Simulation summary

When the (100) surface of Ti2Pt2In (P4/mbm) (3.7 Å film) is calculated with DFT-PBEsol, the work function φ is 4.32 eV.
We ran PBEsol+D3(BJ) on Li2ZnSi (110) (F-43m) (film thickness 8.5 Å) and found that its work function φ is 3.16 eV.
When NbW (111) (Fd-3m) (film thickness 11.1 Å) is calculated with DFT-r2SCAN, the work function φ is 3.52 eV.
When LaNbSi3 (11-20) (P63/mmc) (film thickness 12.4 Å) is calculated with SG4, the work function φ is 4.24 eV.